{"formula": "interstitial F in amorphous Ga-Zn-O with an Ga/Zn atomic ratio of 1/5", "case": "site of a twofold-coordinated fluoride anion at charge -1, F–Zn distances of 1.98 and 2.05 Å, Fermi energy at the conduction band edge, with respect to ½F2", "xc": "DD-PBE0", "remark": "a learned potential made the glass; not checked against measurements; one site in one model", "formation energy of the defect in the -1 charge state [eV]": -4.10}
{"formula": "wurtzite GaN", "sg": "P6_3mc", "case": "platinum interstitial (Pt_i)", "xc": "r2SCAN with HSE06 band edges", "remark": "a lower state may be missing; spin-orbit coupling matters here, and is left out; less sure for a partly filled d or f shell; the host's gap may be too narrow", "(2+/+) thermodynamic transition level above the valence band edge [eV]": 0.77, "(2+/+) thermodynamic transition level below the conduction band edge [eV]": 2.45, "(+/0) thermodynamic transition level above the valence band edge [eV]": 1.56, "(+/0) thermodynamic transition level below the conduction band edge [eV]": 1.65}
{"formula": "gaseous Rh(MeCp)(chd)", "case": "chd: 1,3-cyclohexadiene", "xc": "ωB97X-D3(BJ)", "electric dipole moment [D]": 0.48}
{"formula": "amorphous-phase AlN", "case": "reaction Al-N + HBr → Al-Br + H-N of one molecule with one Al-N bond, single site chosen for a low-energy TS and product: bond length 1.84 Å, Al under attack bound to 4 N, departing N bound to 3 Al with angles of 104° and 120° to that bond", "xc": "PBE0-D3(BJ) on r2SCAN+rVV10 geometries", "remark": "the same calculation in r2SCAN+rVV10 missed its lab check on reaction energies; a learned potential made the glass; other bonds change too; the search is unsure in glasses with a metal; the molecule falls apart with no barrier; the attacked bond doesn't fully break", "ΔE_rxn (vs. free molecule + empty glass, negative = favourable) [eV]": -1.39}
{"formula": "gaseous OsO⁻", "case": "quartet, anion of: osmium monoxide", "xc": "ωB97X-D3(BJ)", "Os–O interatomic distance [Å]": 1.721}
{"formula": "an O vacancy holding two H in amorphous InGaZnO4 (cooled at 3 K/ps)", "case": "mean over sites", "xc": "HSE06 (relaxed in HSE06)", "remark": "a learned potential made the glass; not checked against measurements; in r2SCAN it would probably ionise first at some sites", "lowest barrier for a single H hop between metal atoms, charge state 0 [eV]": 0.77, "minimum single-hop activation energy for 2 M–H → M–H + OH (q = 0) [eV]": 1.35, "lowest single-hop energy barrier to association of two cation-bound H atoms into H2 at net charge 0 [eV]": 1.25}
{"formula": "Ruddlesden-Popper phase Ba3Zr2O7", "case": "(001) film at -2% biaxial strain, space group Ccce, the ideal Ruddlesden-Popper cell's axes a ≤ b", "xc": "LDA", "remark": "the same calculation in PBEsol on the r2SCAN+rVV10 structure missed its lab check", "ion-clamped dielectric constant in the a direction": 4.68, "high-frequency dielectric constant along b": 4.68, "high-frequency dielectric constant along c": 4.73}
{"formula": "bare Ru(0001)", "case": "reaction HfCp(NMe2)3 → C11H22HfN3* + H* (by C-H scission; HfCp(NMe2)3 = (cyclopentadienyl)tris(dimethylamido)hafnium) at a full inhibitor layer of butylamine (bound by BuNH2 → C4H10N* + ½ H2; 2.5 per nm²), less one molecule per cell,, 1.57 nm² cell", "xc": "rev-vdW-DF2//r2SCAN+rVV10", "remark": "not checked against measurements", "reaction energy to the adsorbed products, relative to the separated reactants [eV]": -1.59}
{"formula": "4H-SiC", "case": "carbon-site tin (Sn_C), 4H, C(h) site, q = +1, S = 1/2", "xc": "r2SCAN", "remark": "rough, as its electronic state depends on the k-points", "d(Sn–Si) for the 2 closest Si atoms [Å]": 2.29, "Sn–Si bond-stretching stiffness for each of the 2 Si atoms closest to Sn [eV/Å²]": 17.0, "interatomic distance r(Sn–Si) to the 3rd closest Si atom [Å]": 2.30, "spring constant for stretching between tin and the 3rd closest silicon atom [eV/Å²]": 15.1, "separation between tin and its 4th closest neighboring silicon atom [Å]": 2.35, "spring constant along the line from tin to the 4th closest silicon atom [eV/Å²]": 12.5}
{"formula": "Be-substituted GaN (P63mc, Ga-site dopant fraction 2.78%, dopant concentration 1.2×10²¹ cm⁻³)", "case": "periodic dopants in the neutral charge state, lattice vectors of the r2SCAN-relaxed undoped host, spin-orbit effects omitted", "xc": "LAK on r2SCAN geometries", "remark": "not checked against measurements", "E_VBM − EF [eV]": 0.149, "energy difference between the conduction band edge and the Fermi level (Ec − EF) [eV]": 2.860}
{"formula": "reaction MoO2Cl2* + H* → MoO2Cl* + HCl* on Mo/Si-terminated tetragonal MoSi2(110)", "xc": "harmonic transition-state theory on optB88-vdW//rev-vdW-DF2", "remark": "the same calculation in rev-vdW-DF2 missed its lab check on barriers; probably too high; only an estimate, as no saddle converged", "base-10 logarithm of the per-site forward rate constant in s⁻¹ at 200 °C and unit coverages": -3.3, "base-10 logarithm of the per-site forward rate constant in s⁻¹ at 300 °C and unit coverages": -0.1, "base-10 logarithm of the per-site forward rate constant in s⁻¹ at 400 °C and unit coverages": 2.2, "300 °C reverse rate constant per site at unit coverages, log10(k/s⁻¹)": 10.4}
{"formula": "SiI4 on Si0.5Ge0.5(100)-(2×1):H, one H on every dimer atom", "case": "intact molecule, surface coverage 0.82 nm^-2", "xc": "r2SCAN+rVV10", "remark": "not checked against measurements; one random arrangement of the alloy", "adsorption energy (negative if bound) [eV]": -0.48}
{"formula": "adsorbate-free Ir (111) facet", "case": "Si atom (in C4H13NSi2; bonded to N and 2 C, and to Ir of the surface; one of 2 alike) of reacted SiMe3(NHSiMe3) (split into C4H13NSi2 (on Ir) and 2 × CH3 (on Ir)), coverage = 0.98/nm2", "xc": "r2SCAN+rVV10", "remark": "other products may be lower", "silicon–nitrogen bond length [Å]": 1.79, "d_min(Si–C) [Å]": 1.88, "max. Si-C bond distance [Å]": 1.89, "Si–Ir bond length to the surface [Å]": 2.36, "vertical distance above the highest heavy atom of the adsorbate-free surface [Å]": 2.4}
{"formula": "a free-standing (-111) film of 5 cation layers cut from monoclinic (P21/c) HfO2", "case": "with 1 HF taken up on each face per 44 Å² cell", "xc": "r2SCAN on r2SCAN+rVV10 geometries", "remark": "not checked against measurements", "E_surf (mean of both faces, relative to the crystal and free HF at 0 K) [J/m^2]": 0.50, "relative energy (references: bulk monoclinic P21/c and free HF, 0 K) [meV per cation]": 134.7, "ΔE_ads per HF vs. the bare slab (exothermic if negative) [eV]": -2.085}
{"formula": "Si-doped polar orthorhombic Hf0.5Zr0.5O2 (Pca2₁) with Si on 6.25% of cation sites", "case": "(111) epitaxial film, -2% biaxial strain, alloy modeled by one Hf15Zr15Si2O64 SQS", "xc": "r2SCAN+rVV10", "effective coordination of Si atoms": 5.2, "average bond length of Si [Å]": 1.787, "effective coordination of Hf atoms": 6.3, "average bond length of Hf [Å]": 2.102, "effective coordination of Zr atoms": 6.5, "average bond length of Zr [Å]": 2.123}
{"formula": "HCHO on clean Rh(111)", "case": "intact molecule, surface coverage 1.01 nm^-2", "xc": "RPBE", "remark": "the same calculation in r2SCAN+rVV10 missed its lab check", "adsorption energy (negative if bound) [eV]": -0.39}
{"formula": "clean (110) surface of RuAl", "case": "Cl atom (bonded to Al and 2 Ru of the surface) of reacted WOCl4 (split into Cl3OW (on Al and Ru) and Cl (on Al and Ru)), coverage = 1.00/nm2", "xc": "RPBE ΔSCF on r2SCAN+rVV10 geometries", "remark": "not checked against measurements; other products may be lower", "BE(Cl 2p3/2) + Φ(adsorbate-free surface) − BE(Cl 2p3/2, Cl bonded to W in WOCl4 gas) [eV]": -2.63}
{"formula": "aqueous [SnCl(OH)4(H2O)]⁻", "case": "octahedral, singlet", "xc": "B3LYP-D4/C-PCM with 12 explicit outer waters", "mean distance from tin to the coordinated chlorine atoms [Å]": 2.484, "d_avg(Sn–OH) [Å]": 2.063, "average Sn–O distance to the coordinated water molecules [Å]": 2.250, "number of H-bonds donated by the solute to the outer waters": 5, "number of hydrogen bonds accepted from outer-sphere water molecules": 9}
{"formula": "SiCl2N(CH3)2 adsorbed on Co/Si-terminated CoSi(100)", "xc": "rev-vdW-DF2", "q_Bader(ads) [e]": -0.33, "work function change upon adsorption at one adsorbate per 1.17 nm² [eV]": -0.24, "harmonic ν_max of the adsorbate [cm-1]": 3051}
{"formula": "interstitial Cu in organosilicate glass (SiCOH) with a methyl-to-Si ratio of 1", "case": "net charge +1, mean of the cells", "xc": "r2SCAN", "remark": "not checked against measurements; the glass is a bond-switching model; a saddle is unconfirmed", "Em (10 Å, from lowest-energy site) [eV]": 0.96}
{"formula": "Al-terminated Al3Ti(110) with one Ti atom 4.0 Å below the surface replaced by As", "case": "As moves off-site on relaxation", "xc": "r2SCAN+rVV10 on rescaled rev-vdW-DF2 geometries", "remark": "the same calculation in rev-vdW-DF2 missed its lab check on pure metals", "substitutional incorporation energy (As source: gaseous AsH3 minus 3/2 H2, Ti sink: crystalline Ti) [eV]": 1.44}
{"formula": "OH adsorbed on fluorinated wurtzite ZnO(10-10), with 11.9 F per nm²", "case": "coverage 0.75 per nm², intact", "xc": "rev-vdW-DF2//r2SCAN+rVV10", "remark": "not checked against measurements; the gap nearly closes, so it's sensitive to the cell and method; the surface is metastable, as it has a lower form; a bond of the surface opens", "adsorption energy (negative if bound) [eV]": -1.67}
{"formula": "CoSi2", "sg": "Fm-3m", "case": "free-standing 1.23 nm thick (111) film, 12 atomic layers, both faces Si-terminated and cut 0.77 Å above the next Co layer, with 8.2 Cl atoms/nm² adsorbed in an ordered layer on the top face, 300 K, current along [10-1]", "xc": "r2SCAN", "remark": "not checked against measurements", "ballistic conductance per unit width at E − EF = -0.2 eV [G₀/nm]": 12.4, "ballistic conductance per unit width at E − EF = -0.1 eV [G₀/nm]": 12.1, "ballistic conductance per unit width at E − EF = +0.1 eV [G₀/nm]": 9.82, "ballistic conductance per unit width at E − EF = +0.2 eV [G₀/nm]": 8.64}
{"formula": "gas-phase dissociation Ru(acac)(CO) → Ru(CO) + acac", "case": "acac: acetylacetonato", "xc": "ωB97M-V//ωB97X-D3(BJ)", "remark": "not checked against measurements", "ΔE_diss(0 K) [eV]": 3.81}